Computed values

amorphous Si<sub>3</sub>N<sub>4</sub> with 4.3×10¹⁴ cm⁻² NH<sub>2</sub> and 4.3×10¹⁴ cm⁻² NH, reaction N-H* + Hf(NEtMe)4 → N-Hf(NEtMe)3* + HNEtMe (Hf(NEtMe)4 = tetrakis(ethylmethylamido)hafnium) at a full inhibitor layer of acetic acid (bound by AcOH + NH2* → C2H3O2* + NH3; 4.3 per nm²), 1.16 nm² supercell, gas pressure 10 Pa by transition-state theory on optB88-vdW//r2SCAN+rVV10 (remark: not checked against measurements; crowded by its periodic images; its edge-sharing tetrahedra may be unusually reactive; one patch of a glass that a learned potential made; the slab has a lower form; with estimated vibrations) → Arrhenius activation energy referenced to the adsorbed state at 250 °C 2.03 eV, log10(k/s⁻¹) from the adsorbed state at 250 °C -9.7